ZrNbHg₆ (Amm2, orthorhombic) by DFT (PBEsol) => density of states within about 0.4 eV of the Fermi level 0.637 states/eV per atom
Hf₂TiPd₄P₄ (Pm, monoclinic), [001] axis strained uniaxially by -1.5% by r2SCAN meta-GGA => longest distance from Ti to its first shell of neighbours 3.025 Å, mean transverse strain 0.521 %
CuS2C2O6F6 (P-1), -0.5% uniaxial strain along [010] by PBEsol+DMFT => largest lasting moment of a d shell in the paramagnet 0.953 μB, largest instantaneous moment of a d shell 0.982 μB
RuNi₃Al₄ (P4/mmm, tetragonal) by DFT (PBEsol) => bulk modulus 185 GPa
ZrSnTeS₂Se (Cm, monoclinic) by r2SCAN+rVV10 => energy of formation -0.9 eV per atom
SrHOCl (P6₃mc, hexagonal), +2.25% (112̄0) biaxial strain, out-of-plane dimension fixed by PBEsol+D3 => calculated band gap 4.7 eV
TlVF₈ (Amm2, orthorhombic), [001] axis strained uniaxially by +2% by HSE06 hybrid DFT => volume 14 Å³ per atom
YCoC (P4₂/mmc, tetragonal) by DFT (PBEsol) => calculated band gap 0.0 eV [experiment: band gap 0 eV (a metal, no gap)]
FeCo₂Rh (C2/m, monoclinic) by v2-sregTM => net moment 1.7 μB per atom
MnFeCo₂Ni (Fmm2, orthorhombic), (001) plane strained biaxially by -2.4% by vdW-DF2 => calculated band gap 0.0 eV
WFe2AuN (P4/mmm) by DFT (PBEsol) (remark: not the ground state) => energy of formation -0.1 eV per atom
dihafnium silicide (I4/mcm, tetragonal), [100] axis strained uniaxially by +3% by WC => calculated band gap 0.0 eV
Ir₄In₃Sn₃ (P2/m, monoclinic) by SCAN => density of states within about 0.2 eV of the Fermi level 0.331 states/eV per atom
LiVPt₂ (P4/mmm, tetragonal) by DFT (PBEsol) => lowest optical phonon at the zone centre (negative if imaginary) 92.02 cm⁻¹
ordered Hf₀.₂₅Ti₀.₇₅Se₂ (C2/m, monoclinic), (001) plane strained biaxially by -0.75% by r2SCAN meta-GGA => lattice constant a 11.50 Å, lattice constant b 7.212 Å, lattice constant c 6.506 Å, density 5.869 g/cm³, mean distance to the nearest neighbour 2.518 Å, shortest distance from Se to its first shell of neighbours 2.509 Å
Pb3CdS4 (P-43m) by DFT (PBEsol) => energy of formation -0.3 eV per atom